Calculations on the Mo_Si defect in zinc-blende silicon carbide (3C, Q = +1, total spin 1/2, approximately D_2d site symmetry) with r2SCAN on HSE06 geometries yield a net spin on all the C atoms of 0.09 electrons, a net spin on all the Mo atoms of 0.77 electrons and a net spin on all the Si atoms of 0.15 electrons.